Computed values

Q: What does r2SCAN give for HfIr2Pd (space group P4/mmm)?
A: The states at Fermi level with spin-orbit coupling is 0.55 per eV per atom.

Task: estimate the r2SCAN result for TiVW (space group Imma).
Answer: states at Fermi level with spin-orbit coupling 1.32 per eV per atom and cohesive energy with spin-orbit coupling 5.60 eV/atom

Q: What does r2SCAN give for Sr3Ga2SbO9 (space group P-3m1)?
A: The states at Fermi level with spin-orbit coupling is 0.22 per eV per atom.

Q: What does r2SCAN+rVV10 give for Sr2CuAgSb2 (space group P-6m2)?
A: The states at Fermi level with spin-orbit coupling is 0.015 per eV per atom.

Q: What does r2SCAN give for NiAuSb4 (space group P21/c)?
A: The states at Fermi level with spin-orbit coupling is 0.50 per eV per atom.

Q: What does r2SCAN give for Li3Pd2Sb (space group I41/amd)?
A: The states at Fermi level with spin-orbit coupling is 0.23 per eV per atom.

Task: estimate the r2SCAN result for RhPt6Cu2 (space group P42/mnm).
Answer: states at Fermi level with spin-orbit coupling 1.06 per eV per atom and cohesive energy with spin-orbit coupling 4.96 eV/atom

Q: What does r2SCAN give for IrPt5Zn6 (space group P2/m)?
A: The states at Fermi level with spin-orbit coupling is 0.26 per eV per atom and the cohesive energy with spin-orbit coupling is 3.93 eV/atom.

Task: estimate the r2SCAN result for Sr3Ag2Sn4 (space group C2/m).
Answer: states at Fermi level with spin-orbit coupling 0.39 per eV per atom

Task: estimate the r2SCAN result for Rh4Sb3Te5 (space group R3).
Answer: states at Fermi level with spin-orbit coupling 0.39 per eV per atom

Q: What does r2SCAN give for TaNiAu2 (space group P4mm)?
A: The states at Fermi level with spin-orbit coupling is 0.63 per eV per atom.

Task: estimate the r2SCAN+rVV10 result for Rb3Ag2SnCl9 (space group P-3m1).
Answer: states at Fermi level with spin-orbit coupling 0.06 per eV per atom

Q: What does r2SCAN give for Hf6RuZn (space group I4/mmm)?
A: The states at Fermi level with spin-orbit coupling is 0.69 per eV per atom and the cohesive energy with spin-orbit coupling is 5.69 eV/atom.

Task: estimate the r2SCAN result for Ra2CaReO6 (space group Fm-3m).
Answer: states at Fermi level with spin-orbit coupling 0.30 per eV per atom

Task: estimate the r2SCAN result for WCr5Ir6 (space group P2/m).
Answer: states at Fermi level with spin-orbit coupling 0.79 per eV per atom and cohesive energy with spin-orbit coupling 5.54 eV/atom

Task: estimate the r2SCAN result for Sr2Ta2O5N (space group P4/mmm).
Answer: states at Fermi level with spin-orbit coupling 0.18 per eV per atom